Computed values

According to r2SCAN with HSE06 band edges, F substituting for O (F_O) in SrZnSn(PO4)2 (P-1, triclinic) (most favourable growth environment for this defect, position 2i, (x, y, z) = (0.17, 0.49, 0.39)) has a defect formation energy of the +1 charge state for EF at the valence band edge of -0.60 eV, a defect formation energy of the 0 charge state for EF at the valence band edge of 2.33 eV and a defect formation energy of the -1 charge state for EF at the valence band edge of 5.32 eV.
According to r²SCAN, the CeNiAs(10-11) surface (P-6m2, hexagonal) (top layer Ni, then Ce and, on the other side, top layer As, then Ce) has a mean surface excess energy per unit area of 1.11 J/m^2 and a mean tensile surface stress averaged over in-plane directions of 0.7 N/m.
According to r2SCAN with HSE06 band edges, Eu substituting for Sr (Eu_Sr) in Sr2ZnN2 (I4/mmm, tetragonal) (remark: further charges may be stable) has a ZPL position for hole capture by a center of charge 0 of 1.04 eV, a relaxation energy for hole capture in charge state 0 of 0.29 eV, a mean phonon energy of the q → q + 1 hole-capture transition with q = 0 of 43 meV, a lower bound to the Huang-Rhys S factor for hole capture at a centre in charge state 0 of 6.8, a classical hole capture barrier (q = 0) of 0.49 eV and an emission maximum assuming radiative hole capture by a center of charge 0 of 0.75 eV.
At the HSE06 on a learned potential's paths level, vacancy-mediated Ba self-diffusion in BaSi4O9 (P-6c2, hexagonal) (ion charge: 2, path: the easiest) shows an activation barrier for hopping of 2.00 eV.
At the r2SCAN+rVV10 level, a neutral Te vacancy in AgCr2Te4 (Fd-3m) (Te-rich) shows an unrelaxed defect formation energy of 2.34 eV and a net moment change of 0.7 Bohr magnetons.
According to DD-RSH-CAM, a vacancy on the P sublattice (V_P) in Cs2RbInP2 (Ibam, orthorhombic) has a (+3/+2) triple donor level above the valence band of 0.03 eV, a (+3/+2) triple donor level below the conduction band of 1.89 eV, a (+2/+1) double donor level above the valence band of 0.47 eV, a (+2/+1) double donor level below the conduction band of 1.45 eV, a (+1/0) donor level above the valence band of 1.57 eV and a (+1/0) donor level below the conduction band of 0.35 eV.
At the r2SCAN with HSE06 band edges level, a vacancy on the Si sublattice (V_Si) in BaCa2MgSi2O8 (P-3, trigonal) (defect formation energy minimized over growth conditions) shows an energy of defect formation with the Fermi level at the gap centre of 3.61 eV.
According to r²SCAN, a random substitutional alloy of CaSn0.25Ru0.75O3 (Pnma, orthorhombic) has an average Sn–O bond length of 2.05 Å and an average Ru–O bond length of 2.00 Å.
At the HSE level, the Cu2Mg7O9(1-21) surface (P-1, triclinic) (top layer 2 O, then Cu2Mg7O5, from the bulk band edges) shows an IP of 5.71 eV.
At the r²SCAN level, the La3AlC(111) surface (Pm-3m, cubic) (top layer La3Al, then C) shows a workfunction of 2.98 eV.
At the r²SCAN level, the Li2PdSb(111) surface (F-43m, cubic) (top layer Li, then Sb) shows a workfunction of 2.97 eV.
According to r2SCAN with HSE06 band edges, S on O's site in CaZnOS (P63mc) has a zero-phonon line for electron capture in charge state +1 of 3.74 eV, a Franck–Condon relaxation energy on electron trapping by the +1 charge state of 0.74 eV, an average phonon energy for electron capture in charge state +1 of 32 meV, a lower-bound estimate of the Huang–Rhys parameter S for electron trapping in charge state +1 of 23.3, a classical NMP barrier (e⁻ capture, initial charge state +1) of 3.04 eV and a vertical emission energy for radiative electron capture by the +1 state of 3.00 eV.
According to r2SCAN with HSE06 band edges, P on Ge's site in B20 RuGe (P213) (in the growth that favours it most) (remark: further charges may be stable) has a defect formation energy of the +1 charge state for EF at the valence band edge of 0.18 eV.
At the r²SCAN level, a random substitutional alloy of Cu2Zn0.5Fe0.5GeSe4 (I-42m, tetragonal) shows an average Zn–Se bond length of 2.47 Å and an average Fe–Se bond length of 2.44 Å.
At the r2SCAN with HSE06 band edges level, O on P's site in SrAgP (P63/mmc) (in the growth that favours it most) shows an energy of defect formation with the Fermi level at the gap centre of 3.22 eV.
According to DD-RSH-CAM, Nb on Mg's site in Mg3Nb2O8 (Cmce) (site 4a at 0 0 0) has a (+3/+2) triple donor level above the valence band of 2.98 eV, a (+3/+2) triple donor level below the conduction band of 4.97 eV, a (+2/+1) double donor level above the valence band of 4.34 eV, a (+2/+1) double donor level below the conduction band of 3.61 eV, a (+1/0) donor level above the valence band of 5.78 eV and a (+1/0) donor level below the conduction band of 2.17 eV.
At the HSE level, the Zr3TiO8(112) surface (I-42m, tetragonal) (top layer O, then O and 2 O, from the bulk band edges) shows an IP of 7.94 eV.
According to r2SCAN+rVV10, the (21-30) facet of cadmium sulfide (CdS) (P6_3mc, hexagonal) (top layer a half layer of CdS, then CdS) has a surface energy σ of 0.63 J/m^2.
At the r2SCAN+rVV10 level, the CaBiS2F(001) surface (P4/nmm, tetragonal) (top layer S, then Bi, from the bulk band edges) shows an IP of 5.15 eV.
At the r2SCAN+rVV10 with HSE06 band edges level, N substituting for Te (N_Te) in ZnIn2TeSe3 (P1, triclinic) (remark: further charges may be stable) shows a N_unpaired (q = 0) of 1 and a N_unpaired (q = -1) of 0.00.
At the r2SCAN+rVV10 with HSE06 band edges level, an Al interstitial (Al_i) in Sr3AlAs3 (Cmce, orthorhombic) (defect formation energy minimized over growth conditions) shows an energy of defect formation with the Fermi level at the gap centre of 1.84 eV.
At the r2SCAN+rVV10 level, CdIn4P4Se (R3m, rhombohedral) shows a heat of formation of -0.42 eV atom⁻¹.
At the HSE level, S on O's site in YScO2(O2) (Cm) (site 2a at 0.78 0 0.66) shows a (+4/+3) transition level above the valence band of 1.31 eV and a (+4/+3) transition level below the conduction band of 4.14 eV.
According to r2SCAN+rVV10 with HSE06 band edges, a Sb interstitial (Sb_i) in antimony trisulfide (Sb2S3) (C2/m, monoclinic) (remark: further charges may be stable) has a (+3/+1) transition level above the valence band of 0.89 eV and a (+3/+1) transition level below the conduction band of 0.72 eV.